Computed values

We ran DFT-r2SCAN on the (100) surface of HfZr2Ga2 (P4/mbm) (7.2 Å film) and found that its mean nearest-neighbor separation is 2.709 Å, its extent of the slab's atomic coordinates along the surface normal is 5.910 Å and its minimum distance between any two atoms is 2.569 Å. When the (1 0 0) surface plane of CuZr8 (I4/mmm) (4.7 Å film) is calculated with DFT-r2SCAN, the mean nearest-neighbor separation is 2.905 Å, the extent of the slab's atomic coordinates along the surface normal is 3.060 Å and the minimum distance between any two atoms is 2.730 Å. When the (0 1 0) surface plane of ZnCdMgTe3 (Imm2) (6.7 Å film) is calculated with DFT-HSE06, the mean nearest-neighbor separation is 2.707 Å, the extent of the slab's atomic coordinates along the surface normal is 4.891 Å and the minimum distance between any two atoms is 2.622 Å. We ran DFT-r2SCAN on the (11-20) surface plane of WNbHfC3 (P3m1) (7.9 Å film) and found that its mean nearest-neighbor separation is 2.093 Å, its extent of the slab's atomic coordinates along the surface normal is 6.471 Å and its minimum distance between any two atoms is 1.988 Å. When the (0 1 0) surface plane of NbCaBa2O6 (C2/m) (8.9 Å film) is calculated with DFT-r2SCAN, the mean nearest-neighbor separation is 2.154 Å, the extent of the slab's atomic coordinates along the surface normal is 8.364 Å and the minimum distance between any two atoms is 1.864 Å. We ran DFT-PBEsol on a (001) slab of copper(II) orthovanadate (Cu3V2O8) (about 12 Å thick, with S for the outermost O) and found that its mean nearest-neighbor separation is 1.840 Å, its height difference Δz between the highest and lowest atoms is 11.80 Å and its nearest-neighbor distance between a substituted site and the rest of the film is 2.185 Å. We ran DFT-r2SCAN on the (1 0 0) surface plane of Sc2SbBi (Pbcm) (8.3 Å film) and found that its mean nearest-neighbor separation is 2.890 Å, its extent of the slab's atomic coordinates along the surface normal is 6.660 Å and its minimum distance between any two atoms is 2.836 Å. When the (100) surface of Pd3In (Pmmn) (6.9 Å film) is calculated with DFT-r2SCAN, the mean nearest-neighbor separation is 2.776 Å, the extent of the slab's atomic coordinates along the surface normal is 4.584 Å and the minimum distance between any two atoms is 2.761 Å. When the (1 0 0) surface plane of Sn4AuSb2 (C2/m) (11.9 Å film) is calculated with DFT-r2SCAN, the mean nearest-neighbor separation is 2.776 Å, the extent of the slab's atomic coordinates along the surface normal is 10.34 Å and the minimum distance between any two atoms is 2.729 Å. We ran r2SCAN+D3(BJ) on an atomically thin sheet of PtSn4S5Se5 (Cm) (2 layers) and found that its mean nearest-neighbor separation is 2.550 Å, its height difference Δz between the highest and lowest atoms is 9.487 Å and its average spacing between neighboring layers is 6.092 Å. We ran DFT-r2SCAN on the (10-10) surface plane of In3PAs2 (P-3m1) (6.8 Å film) and found that its mean nearest-neighbor separation is 2.687 Å, its extent of the slab's atomic coordinates along the surface normal is 6.928 Å and its minimum distance between any two atoms is 2.600 Å. When the (0 1 0) surface plane of PtPdRb2O4 (Amm2) (12.1 Å film) is calculated with DFT-r2SCAN, the mean nearest-neighbor separation is 2.164 Å, the extent of the slab's atomic coordinates along the surface normal is 9.450 Å and the minimum distance between any two atoms is 1.947 Å. When the (1 0 1) surface plane of PdGd2BaO5 (P4/mbm) (4.4 Å film) is calculated with DFT-PBEsol, the mean nearest-neighbor separation is 2.129 Å, the extent of the slab's atomic coordinates along the surface normal is 3.338 Å and the minimum distance between any two atoms is 1.945 Å. When the (0 1 0) surface plane of CrLaOSe2 (C2/m) (7.7 Å film) is calculated with DFT-r2SCAN, the mean nearest-neighbor separation is 2.289 Å, the extent of the slab's atomic coordinates along the surface normal is 6.149 Å and the minimum distance between any two atoms is 1.940 Å. When the (11-20) surface plane of GaTi4C2S (P-6m2) (7.8 Å film) is calculated with DFT-r2SCAN, the mean nearest-neighbor separation is 2.181 Å, the extent of the slab's atomic coordinates along the surface normal is 7.169 Å and the minimum distance between any two atoms is 2.018 Å. We ran DFT-r2SCAN on the (11-20) surface plane of Ni2PtSi4 (R-3m) (3.7 Å film) and found that its mean nearest-neighbor separation is 2.265 Å, its extent of the slab's atomic coordinates along the surface normal is 2.064 Å and its minimum distance between any two atoms is 2.245 Å.